{"formula": "chlorinated monoclinic HfO2(-111) surface with 2.3 terminal and 6.9 bridging Cl atoms per nm²", "case": "methoxo(methyl)bis(methylcyclopentadienyl)hafnium adsorbed, cell footprint 1.31 nm²", "xc": "r²SCAN+rVV10", "remark": "includes the strain of a crowded layer", "d(H_ads–Cl_surf), shortest [angstrom]": 2.79, "q_Bader of the adsorbed molecule [e]": 0.01}
{"formula": "hydroxylated α-cristobalite SiO2(101) (4.9 single silanols/nm²)", "case": "reaction O-H* + Ru(PhEt)(Et-chd) → O-Ru(PhEt)(Et-chd·H)* (Ru(PhEt)(Et-chd) = (1-ethyl-1,4-cyclohexadiene)(ethylbenzene)ruthenium), cell footprint 1.63 nm²", "xc": "HSE06-D3(BJ)//r²SCAN+rVV10", "remark": "not checked against measurements", "reaction energy from the separated reactants to the adsorbed products [eV]": -0.47}
{"formula": "clean (100)-oriented TiN surface", "case": "reaction [C4H9S]* + Ru(EtCp)(NC4H4) → EtCp* + [C4H9S]Ru(NC4H4) (Ru(EtCp)(NC4H4) = (ethylcyclopentadienyl)(pyrrolyl)ruthenium) at a full inhibitor layer of butanethiol (bound by BuSH → C4H9S* + ½ H2; 5.6 per nm²), surface cell area 1.78 nm², p = 10 Pa", "xc": "transition-state theory on optB88-vdW//r²SCAN+rVV10", "remark": "not checked against measurements; from a constrained structure, not a true saddle; its electronic state is in doubt; the reference layer relaxed to a lower form; with estimated vibrations", "log10 of the surface reaction rate constant relative to the adsorbed state, k in s⁻¹, T = 250 °C": -69.2}
{"formula": "clean copper (111) surface", "case": "reaction [C4H7O2]* + Hf(NMe2)4 → NMe2* + [C4H7O2]Hf(NMe2)3* (Hf(NMe2)4 = tetrakis(dimethylamido)hafnium) at a full inhibitor layer of butanoic acid (bound by nPrCOOH → C4H7O2* + ½ H2; 6.1 per nm²), surface cell area 1.48 nm², p = 10 Pa", "xc": "transition-state theory on r²SCAN+rVV10", "remark": "not checked against measurements; a surface atom is drawn up, over an unknown barrier; from a constrained structure, not a true saddle; with estimated vibrations", "Arrhenius activation energy for reaction from the adsorbed state (250 °C) [eV]": 3.75, "base-10 logarithm of the Arrhenius A factor for reaction from the adsorbed precursor state in s⁻¹ at 250 °C": 9.9, "log10 of the surface reaction rate constant relative to the adsorbed state, k in s⁻¹, T = 250 °C": -26.2, "log10 of the reaction probability at 250 °C": -40.6}
{"formula": "clean tungsten (110) surface", "case": "reaction LaCp3 → C15H14La* + H* (by C-H scission; LaCp3 = tris(cyclopentadienyl)lanthanum) at a full inhibitor layer of butanethiol (bound by BuSH → C4H9S* + ½ H2; 6.1 per nm²), less one molecule per cell,, cell footprint 1.48 nm²", "xc": "r²SCAN+rVV10", "remark": "not checked against measurements; the inhibitors move aside, over an unknown barrier; the reference layer relaxed to a lower form; the top may be a constrained point on the way into the layer", "transition-state level, with the zero of energy at the separated reactants [eV]": 3.18, "ΔETS, inhibited minus uninhibited surface, each at its best site [eV]": 6.67}
{"formula": "clean ruthenium (0001) surface", "case": "H2O adsorbed on a full inhibitor layer of CF3COOH (bound by CF3COOH → C2O2F3* + ½ H2; 6.3 per nm²), cell footprint 1.57 nm²", "xc": "rev-vdW-DF2//r²SCAN+rVV10", "remark": "r2SCAN+rVV10 missed its lab check on layers' densities and losses", "molecular adsorption energy (negative if bound) [eV]": -1.07}